{"compound": "monoclinic SnGeS2", "space_group": "Pm, #6", "method": "HSE06", "calculated electronic band gap [eV]": 0.44}
{"compound": "hexagonal Nb2RuN (niobium ruthenium nitride)", "space_group": "P-6m2, #187", "method": "PBEsol", "calculated electronic band gap [eV]": 0.00}
{"compound": "tetragonal BaCdGaGe2 (barium cadmium gallium germanide)", "space_group": "I-4m2, #119", "method": "HSEsol", "calculated electronic band gap [eV]": 0.00}
{"compound": "tetragonal lead(IV) sulfide (PbS2)", "space_group": "I4/mcm, #140", "method": "HSE06", "calculated electronic band gap [eV]": 0.56}
{"compound": "MgHfAgZn", "space_group": "F-43m", "method": "revTPSS", "calculated electronic band gap [eV]": 0.00}
{"compound": "trigonal VZr2Se6 (vanadium zirconium selenide)", "space_group": "P-31m, #162", "method": "rVV10", "calculated electronic band gap [eV]": 0.00}
{"compound": "monoclinic LiLu2RuO6 (lithium lutetium ruthenium oxide)", "space_group": "P21/c, #14", "system": "keeping the LiLa2RuO6 lattice", "method": "SOGGA", "calculated electronic band gap [eV]": 0.31}
{"compound": "rhombohedral VGaF6 (vanadium gallium fluoride)", "space_group": "R-3, #148", "system": "keeping the NiGaF6 lattice", "method": "PBEsol", "remark": "doubtful: the gap is so narrow that the bands may be crossed or inverted", "calculated electronic band gap [eV]": 0.05}